DFT results

Crystal; Case; Theory; Remark; Shortest bond length between an Br atom of the adsorbate and an Ti atom of the surface [Å]
SiBr4 adsorbed on the clean TiN(100) surface; molecularly adsorbed at 0.86 per nm²; rev-vdW-DF2; "partly dissociated, with a bond stretched by over 18%; at best metastable, as a reacted form is lower in r2SCAN+rVV10"; 2.62